Calculated properties

## β-Si₃N₄(0001) with 6.0 F per nm² and 6.0 NH per nm², one impact of a neutral 25 eV Ar atom, impinging along the normal, aimed 0.1 Å from the highest Si, with the line 0.93 Å from an F atom 1.1 Å over the top and 0.10 Å from an Si atom 0.1 Å under the top, surface at 0 K, depths below the host's highest atom (above it negative)
r²SCAN molecular dynamics results
remark: one trajectory, not a mean
distance from the projectile to its nearest atom (at 1.2 fs): 3.22 Å
distance from the projectile to its nearest atom (at 7.1 fs): 2.61 Å
distance from the projectile to its nearest atom (at 13.1 fs): 2.04 Å
distance from the projectile to its nearest atom (at 19.5 fs): 1.68 Å
distance from the projectile to its nearest atom (at 21 fs): 1.68 Å
distance from the projectile to its nearest atom (at 28.2 fs): 1.94 Å